DFT-r2SCAN gives Ni4GaP (space group Pmc2_1) a ρλ along the worst axis of 33.1 ×10⁻¹⁶ Ω m².

r2SCAN with spin–orbit coupling predicts that Th3N4 (space group R-3m) has a valence-band spin splitting Δ_v of 0.00 meV, an α (VB spin splitting) of 0.00 eV Å, a SOC-induced conduction-band spin splitting of 0.00 meV and a SOC-induced spin-splitting parameter α (conduction band) of 0.00 eV Å.

r2SCAN+U predicts that CdMnO3 (space group R-3) has a calculated minimum vertical gap between the valence and conduction bands of 2.03 eV.

DFT-r2SCAN gives BaPdSn6 (space group P4/mmm) a barium 5p occupation number per atom of 6.0, a barycentre of the filled part of the Ba 5p band referenced to the Fermi energy of -14.53 eV, a palladium 4d occupation number per atom of 9.3, a barycentre of the filled part of the Pd 4d band referenced to the Fermi energy of -3.47 eV, a tin 5s occupation number per atom of 1.6 and a barycentre of the filled part of the Sn 5s band referenced to the Fermi energy of -6.93 eV.